First-principles data

| formula | space group | case | functional | remark | result |
|---|---|---|---|---|---|
| Hf3Zr2CN4(110) surface | I4/mmm | d_slab = 4.5 Å | r2SCAN meta-GGA | - | workfunction 2.75 eV |
| ScGaAl | P-6m2 | Hf substituting for Sc, 1 in 12 | DFT (PBEsol) | doubtful | ΔE_sub 0.49 eV |